Calculated properties

Crystal	System	Method	Remark	Result
silicon (100) surface in the 2×1 reconstruction with one chlorine atom at each end of every dimer	etch step (*Si)2(*SiCl)SiCl + HF(g) → (*Si)2SiClF + *SiHCl (HF breaking the Si-Si dimer bond), cell area 1.18 nm²	r2SCAN+rVV10	-	length of the new Si-F bond in the product 1.60 Å; length of the new Si-H bond in the product 1.50 Å
Si0.5Ge0.5(100)-(2×1), with one H on each dimer atom	etch step (*GeH)(*Si)2SiF + HF(g) → (*GeH)(*Si)SiF2 + *SiH (HF breaking the Si-Si back bond), at the Si that starts bonded to F at 1.62, Si at 2.35, Si at 2.36 and Ge at 2.46 Å, whose 2.36 Å bond breaks, 1.22 nm² cell	r2SCAN+rVV10	one random arrangement of the alloy	length of the new Si-F bond in the product 1.60 Å; length of the new Si-H bond in the product 1.49 Å
α-cristobalite SiO₂(101) at a single-silanol coverage of 4.9 groups/nm²	etch step (*O)3SiF + PF3(g) → (*O)2SiF2 + *OPF2 (PF3 breaking the Si-O back bond), cell area 1.63 nm²	r2SCAN+rVV10	-	length of the new Si-F bond in the product 1.57 Å; length of the new O-P bond in the product 1.62 Å
amorphous Si3N4 with 4.3 F and 4.3 NH per nm²	etch step (*N)2SiF2 + HF(g) + H2O(g) → (*N)SiF3 + *NH + H2O(g) (HF breaking the Si-N back bond, with H2O as the proton's relay; once the site has reacted with 1 HF), at the Si that starts bonded to F at 1.58, F at 1.58, N at 1.72 and N at 1.74 Å, whose 1.72 Å bond breaks, 1.16 nm² cell	r2SCAN+rVV10	its edge-sharing tetrahedra may be unusually reactive; one patch of a glass that a learned potential made; one site of one small amorphous model; the surface is metastable, as it has a lower form	length of the new Si-F bond in the product 1.57 Å; length of the new N-H bond in the product 1.01 Å